Compound & Space group & Case & Theory & Calculated band gap [eV] \\
\hline
Pb3Sn2Se5 & C2/m, monoclinic & on the lattice of Pb3Sn2S5 & DFT-r2SCAN & 0.00 \\